N grain boundary diffusion along the Σ9 (221)[11̄0] symmetric tilt boundary in fcc Rh by GGA-PBEsol (remark: the same calculation in r2SCAN missed its lab check) -> energy of the segregated solute minus that at its most stable site in bulk Rh -1.09 eV